DFT results

At the harmonic transition-state theory on optB88-vdW//rev-vdW-DF2 level, the reaction Rh(acac)(cod)* → Rh(cyclo[CCH2CH2CHCHCH2CH2CH])(acac)* + H* on Rh(211) precovered with 5.6 Al per nm² (1.78 nm² cell, acac: acetylacetonate, cod: 1,5-cyclooctadiene) (remark: the same calculation in rev-vdW-DF2 missed its lab check on clean surfaces' barriers; may be too fast, as any rise to the separated fragments isn't counted) shows a log₁₀ of the surface reaction probability per collision from the gas phase at 300 °C of 0.0.
According to harmonic transition-state theory on r²SCAN+rVV10//rev-vdW-DF2, the reaction Ru(PhEt)(chd)* → Ru(cyclo[CH2CHCHCHCHCH])(PhEt)* + H* on Ru(10-15) precovered with 5.9 NH per nm² (1.69 nm² cell, PhEt: ethylbenzene, chd: 1,3-cyclohexadiene) (remark: the same calculation in rev-vdW-DF2 missed its lab check on clean surfaces' barriers; the barrier may be far too high, as the path may not begin at the reactant's lowest pose; the layer rearranges into a higher form than its reference, and a lower one may exist; the search may have missed a lower arrangement of the layer; the barrier may be too low, as DFT didn't follow the whole path; may be too fast, as any rise to the separated fragments isn't counted) has a common logarithm of the reaction probability per surface collision from the gas phase at 300 °C, layer blocking not included of 0.0.
At the harmonic transition-state theory on r²SCAN+rVV10//rev-vdW-DF2 level, the reaction Ir(hfac)(CO)2* → Ir(CO)2* + hfac* on Ir(111) precovered with 5.6 NH per nm² (1.61 nm² cell, hfac: hexafluoroacetylacetonate) (remark: the same calculation in rev-vdW-DF2 missed its lab check on clean surfaces' barriers; the layer has a lower arrangement that the search missed; the barrier may be too high, as the path starts above the reactants' lowest state; counts from the reactant's rearranged layer; the top may be too high, as its layer is in a higher form than the reactant's; the search may have missed a lower arrangement of the layer; may be too fast, as any rise to the separated fragments isn't counted) shows a common logarithm of the reaction probability per surface collision from the gas phase at 300 °C, layer blocking not included of 0.0.
At the harmonic transition-state theory on rev-vdW-DF2 level, the reaction chd* → cyclo[CH2CHCHCHCHCH]* + H* on Mo(110) precovered with 3.6 PF3 per nm² (1.12 nm² cell, chd: 1,3-cyclohexadiene) (remark: this method missed its lab check on clean surfaces' barriers; any barrier to entering the layer is left out; may be too fast, as any rise to the separated fragments isn't counted) shows a common logarithm of the reaction probability per surface collision from the gas phase at 300 °C, layer blocking not included of 0.0.